## amorphous InGaZnO4 quenched at 3 K/ps, In atom (neighbours O at 2.05, 2.12, 2.18, 2.19 and 2.22 Å; nearest metal Zn at 3.06 Å; 4.6 Å from the defect) at an O vacancy with one H 2.5 Å away (charge 0; as H on metal; the missing O was bonded to 3 In; the metals nearest to the vacant site are In at 2.1 Å, In at 2.1 Å, In at 2.2 Å, Zn at 2.9 Å and Ga at 3.5 Å)
r²SCAN results
remark: a learned potential made the glass; it may ionize in a larger cell; this form is never the stable one in HSE06
s-channel spin population in the atom's projector augmented-wave sphere: 0.006 electrons
p-orbital spin population in the atom's PAW sphere: 0.004 electrons
d-projected spin population within the atomic PAW sphere: 0.001 electrons